Simulation summary

According to PBE, an atomically thin sheet of Hf2ZrSe3S2Te has an energy of mixing from Hf2ZrS5Te and Hf2ZrSe5Te as such sheets of -2.634 meV/atom.